DFT results

According to r²SCAN, LaPdSi (I41md) (+1.5% uniaxial strain along [110]) has a density of states within about 0.2 eV of the Fermi energy of 0.581 states/eV per atom, an E$_{strain}$ of 1.293 meV atom⁻¹ and a σ$_{uniaxial}$ (tensile > 0) of 1.267 GPa.
At the HSE06+D3(BJ) level, ZrSn$_3$Te$_8$ (R$\bar{3}$m, no. 166) shows a calculated band-gap energy of 0.00 eV.
At the HSE06 level, Cd$_2$Zn$_3$S$_5$ (Imm2, no. 44) shows a calculated band-gap energy of 2.67 eV.
According to AM05, Ag2ZnTiTe4 (I-4) (remark: doubtful: it includes the strain energy of another functional's geometry) has a ΔE$_f$ of -0.26 eV atom⁻¹.